CaMg7Ge4 [P-43m]
functional: PET-OMAD-S+D3(BJ) (machine-learned potential)
volume: 22 Å³/atom

orthorhombic Br<sub>2</sub>F<sub>2</sub>Sn [#65], +2.4% biaxial strain in the (010) plane
functional: PET-OMAD-S+D3(BJ) (machine-learned potential)
volume: 28 Å³/atom

Al4Sb3Bi [Pmm2]
functional: DFT (PBEsol)
volume: 30 Å³/atom

TcN [Pm-3m], at 3 GPa
functional: LAK
volume: 11 Å³/atom

rhombohedral AlInPSb [#160], +1.5% biaxial strain in the (0001) plane
functional: DFT (PBE)
volume: 29 Å³/atom

tetragonal CGeSi<sub>2</sub> [#115], +2% biaxial strain in the (001) plane
functional: r2SCAN meta-GGA
volume: 15 Å³/atom

hexagonal BrCo<sub>2</sub>P [#187], -1.5% biaxial strain in the (0001) plane
functional: r2SCAN meta-GGA
volume: 14 Å³/atom

tetragonal FeLa<sub>2</sub>O<sub>6</sub>Ti [#123]
functional: DFT (PBEsol)
volume: 11 Å³/atom